DFT (PBEsol) run on NaLaHf2O6 (space group R3) finished: electron band mass = 1.45 m_0
WC run on Sc5In2N7 (space group C2/m), C2/m order with 38% unlike pairs (remark: doubtful: it includes the strain energy of another functional's geometry) finished: ΔHf = -1.43 eV per atom
DFT (r2SCAN) run on CdZnSnO4 (space group Pmma), -2% uniaxial strain along [001] finished: E_strained − E_unstrained = 2.059 meV atom⁻¹, axial stress under uniaxial loading (tensile positive) = -2.413 GPa
DFT (r2SCAN) run on Ga7P2As4Sb (space group R3m) (remark: doubtful: the gap is so narrow that the bands may be inverted) finished: directionally averaged hole effective mass (harmonic mean) = 0.155 m_0
DFT (PBEsol) run on ordered Sc0.2Al0.8N (space group Imm2) finished: V/N = 11.2 A^3/atom
hybrid DFT (HSE06) run on BiScO3 (space group Pcca) finished: computed direct gap Eg,dir = 3.467 eV
DFT (r2SCAN) run on BaYLiSe3 (space group P21/m) finished: computed direct gap Eg,dir = 1.879 eV
hybrid DFT (HSE06) run on TaWCo4Al2 (space group P4/mmm) finished: computed Eg = 0.00 eV
DFT (PBEsol) run on AgPtAu6 (space group I4/mmm) finished: ΔHf = -0.01 eV per atom
rVV10 run on Pd3TaTeSe7 (space group Pm) finished: V/N = 22.9 A^3/atom
BLYP run on CdSn5Te6 (space group C2/m) finished: V/N = 35.4 A^3/atom
DFT (LDA) run on LuCo (space group R-3m) finished: magnetic moment per atom = 0.28 Bohr magnetons per atom
PET-OMat-S (machine-learned potential) run on VAsSiO (space group Pmma) finished: V/N = 15.0 A^3/atom
r2SCAN+rVV10 run on TaMoCo3Cu (space group R3m) finished: ΔHf = 0.00 eV per atom
DFT (PBEsol) run on ScAlPAs (space group Cm) (remark: doubtful: the gap is so narrow that the bands may be crossed or inverted) finished: computed Eg = 0.13 eV
CHGNet 0.3.0 (machine-learned potential) run on GeSi5 (space group P-3m1), +2% uniaxial strain along [0001], other dimensions held finished: E_strained − E_unstrained = 2.375 meV atom⁻¹, axial stress under uniaxial loading (tensile positive) = 1.665 GPa
hybrid DFT (HSE06) run on ScGaNb2O8 (space group P-1), +3% biaxial strain in the (010) plane finished: computed Eg = 4.50 eV
GLLB-SC run on MgGeAs2 (space group I-42d), -1.2% biaxial strain in the (100) plane finished: directionally averaged hole effective mass (harmonic mean) = 0.218 m_0
PET-OMAD-S (machine-learned potential) run on ZnCd3Ta2Pd18 (space group I4mm) finished: V/N = 15.1 A^3/atom
PET-OMat-S (machine-learned potential) run on Zr3Co4Ge4 (space group Immm) (remark: without LO-TO splitting) finished: highest phonon wavenumber at q = 0 (without LO–TO splitting) = 294 cm^-1
DFT (r2SCAN) run on Ag2TlO4 (space group I41/a) (remark: doubtful: the average over energy may be far from the value at the Fermi level itself, and can even change the other way) finished: mean density of states in a window of roughly ±0.4 eV centred on EF = 0.477 states/eV per atom
GLLB-SC run on n-butane (C4H10), at 1 GPa (remark: doubtful) finished: electron band mass = 2.07 m_0
r2SCAN+rVV10 run on W2CrSe4Te2 (space group P3m1), -0.75% biaxial strain in the (0001) plane finished: E_strained − E_unstrained = 1.700 meV atom⁻¹, avg. in-plane stress (+ = tension) = -1.577 GPa
PET-OMat-S (machine-learned potential) run on Ti3Co2PdSi3 (space group Cm) (remark: without LO-TO splitting) finished: highest phonon wavenumber at q = 0 (without LO–TO splitting) = 399 cm^-1